| formula | case | theory | remark | result |
|---|---|---|---|---|
| gas-phase dissociation GeF4(OH2)⁺ (in loosely held pieces) → GeF4⁺ + H2O | - | ωB97M-V//ωB97X-D3(BJ) | not checked against measurements; DFT may falsely share the charge between the ion's pieces | dissociation energy at 0 K 3.10 eV |
| interstitial O in amorphous In-Zn-O with an In/Zn atomic ratio of 5/1 | mean over sites | HSE06 (relaxed in HSE06) | a learned potential made the glass; not checked against measurements, and a related check on crystals missed | effective correlation energy U -0.84 eV |
| cubic boron monophosphide | Ge atom occupying a B lattice site, charge +1, no free-carrier scattering, 1e20 defects/cm³ | PBEsol (partly with r2SCAN force constants) + T-matrix and Boltzmann transport | the same calculation in r2SCAN missed its lab check on dopants that give free carriers; from a small supercell, whose images affect the defect strongly | reduction of the lattice thermal conductivity at 300 K 65 %; added thermal resistivity at 300 K 3.8 m K/kW |
| H atom loss on electron ionization of gaseous MoH₅ leaving a rearranged MoH₄⁺ cation and 2 free electrons | - | CCSD(T)//ωB97X-D3(BJ) | not checked against measurements | thermochemical threshold energy at 0 K 10.06 eV |
| m-zirconium(IV) oxide | missing O atom, on the O site with 3 Zr neighbours at a mean 2.09 Å, net spin 0 μB at charge +2 and 1 μB at charge +1 | DD-r2SCAN + one-dimensional multiphonon theory with HSE06 coupling | from an extrapolated curve; near or past the s-wave limit, so it only shows fast capture; such values missed their lab check badly, and real capture can be far faster | direct multiphonon capture cross-section at 300 K (electron capture at charge +2) 1.1e-15 cm² |
| gas-phase electron-impact dissociative ionization e + IrCl₃Br → IrCl₂Br⁺ + Cl + 2e | - | r2SCAN-D4//ωB97X-D3(BJ) | not checked against measurements; a ground state's spin is unsure | thermochemical threshold energy at 0 K 11.72 eV |
| NaTaO₃ perovskite | (001) film at +3% biaxial strain, space group Cc, pseudocubic axes a ≤ b | r2SCAN+rVV10 | not checked against measurements; the cell is polar, so this may be a frozen ferroelectric's response; the soft mode is very sensitive to the pseudopotentials | ionic polarization from formal charges 24.1 μC/cm² |
| outward H diffusion step at the Al₃Sc(111) surface terminated by Al and Sc | the most weakly bound atom of an adsorbed layer of 10.3 H atoms/nm² (9 per cell), with the others left on the surface, from its most stable site up to 2.15 Å deep to that on the surface | r2SCAN+rVV10 on rescaled rev-vdW-DF2 geometries | not checked against measurements; the saddle leads to a state with another adatom moved | overall barrier (without zero-point energy) 0.51 eV |
| perovskite SrTiO3 with 1 La for Sr and 1 Al for Ti in 4 formula units | lowest arrangement found, (111) film at -2% biaxial strain, space group P1, pseudocubic axes a ≤ b ≤ c | PBEsol on r2SCAN+rVV10 geometries | not checked against measurements; for one orientation of the dopants | mean Born effective charge of O along a -2.89 e; mean Born effective charge of O along b -2.97 e; mean Born effective charge of O along c -2.96 e |
| clean Si(001) 2×1 | neutral Bi atom on Si's site, 2.36 nm² cell | HSE06-D3(BJ)//r2SCAN+rVV10 | r2SCAN+rVV10 missed its lab check; its electronic state is in doubt | segregation energy from the ninth atomic layer to the sixth atomic layer (negative if favourable) -0.15 eV |
| RuCl₂ on Al-terminated RuAl(100) | - | rev-vdW-DF2 | - | shortest bond from adsorbate Ru to surface Al 2.53 Å; shortest bond from adsorbate Ru to surface Ru 3.10 Å; shortest bond from adsorbate Cl to surface Al 2.33 Å; Ru-Cl bond length within the adsorbate 2.38 Å |
| surface-fluorinated wurtzite ZnO(101̄0), θ(F) = 11.9 nm⁻² | reaction Zn(NH2)2* → Zn vacancy + Zn(NH2)2(g) at a top Zn atom (originally bonded to 4 F and 1 O), 1.34 nm² cell | rev-vdW-DF2//r2SCAN+rVV10 | not checked against measurements; the surface is metastable, as it has a lower form | desorption energy of the etch product 3.08 eV |
| O at the bcc Mo Σ11 (332)[11̄0] symmetric tilt boundary | substituting on the most open Mo site, one solute atom per 0.93 nm² | r2SCAN | this method missed its lab check; the solute relaxes over 1 Å off that site | segregation energy from an interstitial site in bulk Mo (negative if bound) -1.05 eV |
| amorphous Si₃N₄ film surface with NH₂ and NH site densities of 4.3 and 4.3 nm⁻², respectively | reaction Mo(CO)6 → MoC6O6(NH2)* (in which the surface's Si-N bond parts, with what it took from the surface in brackets) at a full inhibitor layer of benzenethiol (bound by PhSH + NH2* → C6H5S* + NH3; 3.4 per nm²), 1.16 nm² cell | ωB97M-V//r2SCAN+rVV10 | not checked against measurements; its edge-sharing tetrahedra may be unusually reactive; one patch of a glass that a learned potential made; the slab has a lower form | transition-state energy (relative to the separated reactants) 2.67 eV; activation barrier (from the adsorbed state) 3.21 eV; shift of the transition-state energy by the inhibitor (inhibited less uninhibited surface, each at its best site) 1.50 eV; reaction energy (from the separated reactants to the adsorbed products) 0.98 eV |
| EtSH adsorbed on bare amorphous InGaZnO4 | coverage 0.86 per nm², intact | r2SCAN+rVV10 | one small patch, and a learned potential made the glass; at best metastable, as a reacted form is lower in r2SCAN+rVV10 | deformation energy of the surface 0.25 eV; deformation energy of the adsorbate 0.02 eV; interaction energy of the deformed adsorbate and surface -1.45 eV; nonlocal dispersion term of the adsorption energy -0.31 eV |
| silanol-terminated SiO₂(101) in the α-cristobalite structure, α_OH = 4.9 OH/nm² (single silanols only) | reaction O-AlMe2* + H2O → O-AlMe(OH)* + CH4 (co-reactant's ligand exchange; following O-H* + AlMe3 → O-AlMe2* + CH4; the grafted Al is bonded to one O and one OH of the surface), 1.63 nm² cell | transition-state theory on ωB97M-V//r2SCAN+rVV10 with a CCSD(T) cluster correction | r2SCAN+rVV10 missed its lab check on barriers | log10 of the rate of crossing the barrier in s⁻¹ (from the gas at 1 Torr, per free site, 200 °C) 1.2; log10 of the rate of crossing the barrier in s⁻¹ (from the gas at 1 Torr, per free site, 300 °C) 1.3; log10 of the rate of crossing the barrier in s⁻¹ (from the gas at 1 Torr, per free site, 400 °C) 1.4; log10 of the rate constant of crossing the barrier in s⁻¹ (from the adsorbed state, 100 °C) -0.3; log10 of the rate constant of crossing the barrier in s⁻¹ (from the adsorbed state, 200 °C) 2.2; log10 of the rate constant of crossing the barrier in s⁻¹ (from the adsorbed state, 300 °C) 3.8 |